Computed values

* Sr5PtAg2 in P-1: r²SCAN lattice parameter a 7.573 Å, lattice parameter b 8.420 Å, unit-cell parameter c 9.946 Å
* Au4Ag2Li2Cd in C2/m: PET-OMAD-S (machine-learned potential) G_VRH 30.84 GPa, polycrystalline Young's modulus (Hill) 83.85 GPa, max. Γ phonon freq. (computed cell) 332.7 cm⁻¹, mixing energy relative to Au₄Ag₂Li₃ and Au₄Ag₂Cd₃ in the C2/m structure -13.48 meV/atom, VRH Poisson's ratio 0.359, longitudinal wave velocity of the polycrystalline aggregate 3.325 km/s
* CaIrGa₃ in I4mm: r²SCAN lattice parameter a 4.254 Å, unit-cell parameter c 10.64 Å, density 7.617 g/cc, mean nearest-neighbor separation 2.593 Å, separation of the closest pair of atoms 2.412 Å
* VPd in P4/nmm, (001) facet, slab thickness = 5.9 Å: optB86b-vdW (remark: doubtful: it includes the strain energy of another functional's geometry) specific surface energy 1.88 J m-2
* Ti₂Sn₃S₄Se₆ in Cm, sheet, layer count 2: HSE06+D3(BJ) (remark: doubtful) electron affinity (EA) 5.36 eV
* Mg₄Pt₅Al in P4/mmm, substitutional In impurity at the Al site (In_Al), substitution level 1/4: GGA-PBEsol N(E) within ~0.4 eV of EF 0.246 states/eV per atom
* K2SiH6 in P-3m1: HSE calculated minimum vertical band gap 3.037 eV
* KNaBeGeCl₆ in R3: GGA-PBEsol (remark: doubtful) directionally averaged hole effective mass (harmonic mean) 3.754 m_e
* SrAg₂GaGe in I4mm: GGA-PBEsol (remark: without LO-TO splitting) ω_max(Γ) 212 cm⁻¹
* Au5Zn4Al in P4/mmm, Ag substituting for Zn (next to 1 Al, 8 Au and 5 Zn), 1 in 16: r2SCAN+rVV10 energy of substitution 0.15 eV
* Ta₂Nb₂N₅ in Cm: PET-MAD-S 1.6 (machine-learned potential) aggregate shear-wave velocity VS 3.594 km/s, Debye characteristic temperature from elastic data 532.6 K
* Fe₃Sn₂Ge in P6/mmm, substitutional In impurity at the Ge site (In_Ge), substitution level 1/6: WC (remark: not the ground state) N(E) within ~0.4 eV of EF 0.857 states/eV per atom, spin polarisation near the Fermi level -29.32 %, maximum local spin moment 1.976 μ_B
* Sc₂SnS₄ in P4/mmm: r²SCAN N(E) within ~0.4 eV of EF 0.282 states/eV per atom
* Si₇C₄Ge₃ in P1, neutral vacant Si site (Va_Si) (site 6 of 7), 28 atoms per supercell: GGA-PBEsol (remark: doubtful: the cell, or its vacuum, may be too small for this result) N(E) within ~0.4 eV of EF 0.158 states/eV per atom
* KYSiSe₂S₂ in P2₁: MACE-MPA-0 (machine-learned potential) formation energy from the elements -1.34 eV atom⁻¹
* Cd₃Hg₂Se₅ in Cm, neutral vacant Se site (Va_Se) (site 3 of 3), supercell size: 30 atoms, reference: pure elements: LDA formation energy E_f 2.11 eV
* Ba₃SiO in Imma, neutral vacant O site (Va_O), supercell size: 30 atoms, reference: pure elements: HSE (remark: doubtful: it includes the strain energy of another functional's geometry) formation energy E_f 6.21 eV
* HfCoNiGa in F-43m: GGA-PBEsol bulk modulus K 185 GPa
* Ba₆Mn₆Zn₆Se₁₇S in Cm: LDA (remark: not the ground state) maximum local spin moment 4.565 μ_B
* In₂BSb₃ in I-4m2, (100) facet, slab thickness = 6.4 Å: HSEsol (remark: doubtful: it includes the strain energy of another functional's geometry) specific surface energy 0.54 J m-2
* La₂H₅ in I4₁/amd, neutral native H interstitial (Hᵢ), 28 atoms per supercell: r²SCAN N(E) within ~0.4 eV of EF 0.147 states/eV per atom
* CrFe4Rh in F-43m, Ni substituting for Rh, 1 in 4: GGA-PBEsol (remark: doubtful) lattice parameter a 6.493 Å, ⟨d⟩ from the doped site to its 16 NNs 2.706 Å, change in cell volume per atom -0.731 %
* SrPdF₅ in C2/c, substitutional Au impurity at the Pd site (Au_Pd), Au doping level: 25%: r²SCAN (remark: doubtful: a missing or small moment may come from starting with too little spin, or none) M_tot per cell 1 μ_B, maximum local spin moment 0.490 μ_B
* CuGa₄Al in I4/mcm, neutral vacant Cu site (Va_Cu), 24 atoms per supercell: r²SCAN avg. 1NN radial relaxation around the defect (+ outward, − inward) -0.090 Å, maximum change in position of a host atom 0.109 Å